Sn2PbRb2Se4 (C2/m) / r2SCAN / conduction-band effective mass: 0.31 m_e
P2S3 (Pnma) / rev-vdW-DF2 / conduction-band effective mass: 0.35 m_e
HfTi3O8 (Immm), +1.6% uniaxial strain along [100] / r2SCAN (remark: doubtful) / conduction-band effective mass: 1.11 m_e
Al2CdO4 (Imma) / r2SCAN+rVV10 / conduction-band effective mass: 0.31 m_e
SnGe5SeTe5 (Pm) / PBEsol (remark: doubtful: the gap is so narrow that the bands may be inverted) / conduction-band effective mass: 0.11 m_e
PuK2Cl6 (P-3m1) / HSE06 (remark: doubtful) / conduction-band effective mass: 3.26 m_e
CS2 (Cmce), pressurized to 3 GPa / r2SCAN+D3(BJ) / conduction-band effective mass: 0.97 m_e
Zn2SiSe4 (I-42d) / PBEsol / conduction-band effective mass: 0.37 m_e
Ta2Y3N5O2 (I4/mmm), pressurized to 10 GPa / r2SCAN / conduction-band effective mass: 0.16 m_e
LuLi3As2 (P-3m1) / HSE06 / conduction-band effective mass: 0.32 m_e
Zn4S2SeTe (Pm), (001)-plane biaxial strain: -2.4%, cell clamped out of plane / r2SCAN / conduction-band effective mass: 0.20 m_e
Bi2Ba2O5 (P2_1/c), pressurized to 4.5 GPa / SCAN / conduction-band effective mass: 0.56 m_e